First-principles data

When an inhibitor layer of hexamethyldisilazane (bound by SiMe3(NHSiMe3) + H* → SiC3H9* + SiC3H11N) on amorphous SiO2 with 4.1 OH per nm² (1.45 nm² cell) is calculated with ωB97M-V//r2SCAN+rVV10 (remark: r2SCAN+rVV10 missed its lab check on layers' densities and losses; one patch of a glass that a learned potential made; the slab has a lower form), the coverage at saturation, defined by site exhaustion or by further molecules gaining over 0.5 eV less than the first is 3.4 molecules per nm². We ran rev-vdW-DF2//r2SCAN+rVV10 on an inhibitor layer of imidazole (bound by imidazole → C3H3N2* + ½ H2) on bare Mo(110) (1.54 nm² cell) (remark: r2SCAN+rVV10 missed its lab check on layers' densities and losses) and found that its coverage at saturation, defined by site exhaustion or by further molecules gaining over 2.0 eV less than the first is 5.9 molecules per nm². We ran HSE06-D3(BJ)//r2SCAN+rVV10 on an inhibitor layer of benzotriazole (bound by benzotriazole + NH2* → C6H4N3* + NH3) on amorphous Si3N4 with 4.3×10¹⁴ cm⁻² NH2 and 4.3×10¹⁴ cm⁻² NH (lateral cell area: 1.16 nm²) (remark: r2SCAN+rVV10 missed its lab check on layers' densities and losses; one patch of a glass that a learned potential made; the slab has a lower form) and found that its coverage at saturation, defined by site exhaustion or by further molecules gaining over 0.6 eV less than the first is 3.4 molecules per nm². We ran RPBE//r2SCAN+rVV10 on an inhibitor layer of isopropanol (bound by iPrOH → C3H7O* + ½ H2) on W (110), bare (lateral cell area: 1.48 nm²) (remark: r2SCAN+rVV10 missed its lab check on layers' densities and losses) and found that its coverage at saturation, defined by site exhaustion or by further molecules gaining over 1.3 eV less than the first is 3.4 molecules per nm². We ran rev-vdW-DF2//r2SCAN+rVV10 on an inhibitor layer of aniline (bound by aniline → C6H6N* + ½ H2) on ruthenium (0001) surface with an ordered (2×2) oxygen adlayer in hcp hollows at 1/4 monolayer coverage (lateral cell area: 1.76 nm²) (remark: r2SCAN+rVV10 missed its lab check on layers' densities and losses) and found that its coverage at saturation, defined by site exhaustion or by further molecules gaining over 0.6 eV less than the first is 4.0 molecules per nm². We ran optB88-vdW//r2SCAN+rVV10 on an inhibitor layer of pivalic acid (bound by tBuCOOH → C5H9O2* + ½ H2) on bare TiN(100) (1.78 nm² cell) (remark: r2SCAN+rVV10 missed its lab check on layers' densities and losses; its electronic state is in doubt) and found that its coverage at saturation, defined by site exhaustion or by further molecules gaining over 2.0 eV less than the first is 3.9 molecules per nm². When an inhibitor layer of butanethiol (bound by BuSH + OH* → C4H9S* + H2O) on amorphous HfO2 with 6.7×10¹⁴ OH/cm² (lateral cell area: 1.19 nm²) is calculated with rev-vdW-DF2//r2SCAN+rVV10 (remark: r2SCAN+rVV10 missed its lab check on layers' densities and losses; one patch of a glass that a learned potential made), the coverage at saturation, defined by site exhaustion or by further molecules gaining over 0.6 eV less than the first is 3.3 molecules per nm².